Within hybrid DFT (HSE06), Cu<sub>3</sub>MnS<sub>4</sub> (Pmn2<sub>1</sub>) is found to have a calculated band gap of 0.00 eV.
Within hybrid DFT (HSE06), Pt<sub>3</sub>Se<sub>2</sub> (R32) is found to have a calculated band gap of 0.00 eV.
La<sub>2</sub>Ir<sub>3</sub>AuSb<sub>4</sub> (P-4m2) was studied in DFT (r2SCAN), where its calculated band gap equals 0.00 eV.
Rb2MgBr4 (I4/mmm) was studied in hybrid DFT (HSE06), where its calculated band gap equals 5.04 eV.
Within hybrid DFT (HSE06), C9H17NO2 (P-1) is found to have a calculated band gap of 6.60 eV.
Within hybrid DFT (HSE06), K<sub>2</sub>NaNpF<sub>6</sub> (P2<sub>1</sub>/c) is found to have a calculated band gap of 2.87 eV.
Ba<sub>4</sub>O<sub>3</sub> (P-43m) was studied in hybrid DFT (HSE06), where its calculated band gap equals 0.45 eV.
Within hybrid DFT (HSE06), Mg<sub>2</sub>GaTaN<sub>4</sub> (Pmn2<sub>1</sub>) is found to have a calculated band gap of 4.34 eV.
NaFeGe<sub>2</sub>O<sub>6</sub> pyroxene was studied in hybrid DFT (HSE06), where its calculated band gap equals 4.18 eV.
Within hybrid DFT (HSE06), BaSrSnSe4 (Ama2) is found to have a calculated band gap of 2.86 eV.
CePaS<sub>4</sub> (I4<sub>1</sub>/amd) was studied in DFT (r2SCAN), where its calculated band gap equals 0.11 eV.
Ir<sub>3</sub>Ga (Imm2) was studied in hybrid DFT (HSE06), where its calculated band gap equals 0.00 eV.
Within DFT (r2SCAN), SrAu<sub>7</sub>In<sub>2</sub>Si<sub>2</sub> (C2/m) is found to have a calculated band gap of 0.00 eV.
Cu2CdSnSe3S (Cm) was studied in hybrid DFT (HSE06), where its calculated band gap equals 0.74 eV.
Within hybrid DFT (HSE06), CsAlP<sub>2</sub>Se<sub>2</sub>S<sub>5</sub> (C2) is found to have a calculated band gap of 3.05 eV.
C<sub>2</sub>H<sub>18</sub>N<sub>18</sub> (P-1) was studied in hybrid DFT (HSE06), where its calculated band gap equals 3.37 eV.
Within hybrid DFT (HSE06), Ra<sub>2</sub>SrOsO<sub>6</sub> (I4/m) is found to have a calculated band gap of 1.11 eV.
Within r²SCAN+rVV10, UBi3Rb4Te8 (No. 166) is found to have a calculated band gap of 0.30 eV.
calcium tantalum aluminum silicate (Ca<sub>3</sub>Al<sub>3</sub>TaSi<sub>2</sub>O<sub>14</sub>) (P321) was studied in GW (G0W0@r²SCAN), where its calculated band gap equals 7.62 eV.
Within hybrid DFT (HSE06), Tutton salt Tl<sub>2</sub>Ni(SO<sub>4</sub>)<sub>2</sub>·6H<sub>2</sub>O is found to have a calculated band gap of 5.89 eV.
Within r²SCAN+rVV10, Ba<sub>11</sub>Bi<sub>10</sub> (I4/mmm) is found to have a calculated band gap of 0.00 eV.
Within DFT (r2SCAN), Sr3Pt3Al2 (Pnma) is found to have a calculated band gap of 0.00 eV.
Ra<sub>3</sub>P<sub>6</sub>O<sub>6</sub>N<sub>8</sub> (P-3) was studied in DFT (r2SCAN), where its calculated band gap equals 5.04 eV.
Within hybrid DFT (HSE06), ZnPtTeO<sub>6</sub> (P-31c) is found to have a calculated band gap of 3.31 eV.
CsNaZnBr<sub>4</sub> (P2<sub>1</sub>/m) was studied in hybrid DFT (HSE06), where its calculated band gap equals 4.95 eV.
NaBa<sub>4</sub>Al<sub>2</sub>B<sub>8</sub>O<sub>18</sub>Br<sub>3</sub> (P4<sub>2</sub>nm) was studied in hybrid DFT (HSE06), where its calculated band gap equals 5.00 eV.
Within hybrid DFT (HSE06), Ca(NH<sub>2</sub>SO<sub>3</sub>)<sub>2</sub>·4H<sub>2</sub>O (C2/c) is found to have a calculated band gap of 6.77 eV.
Within r²SCAN+rVV10, NaTlCl<sub>3</sub> (R3) is found to have a calculated band gap of 2.14 eV.
Na<sub>3</sub>Sr<sub>3</sub>SbP<sub>2</sub> (P-62m) was studied in hybrid DFT (HSE06), where its calculated band gap equals 1.56 eV.
Ba<sub>3</sub>Ga<sub>2</sub>SnO<sub>8</sub> (P-3m1) was studied in DFT (r2SCAN), where its calculated band gap equals 3.00 eV.
Within hybrid DFT (HSE06), SrUO3 (Pnma) is found to have a calculated band gap of 2.41 eV.
Sr<sub>3</sub>Zn<sub>2</sub>In<sub>2</sub>Ge<sub>4</sub> (P-3m1) was studied in DFT (r2SCAN), where its calculated band gap equals 0.00 eV.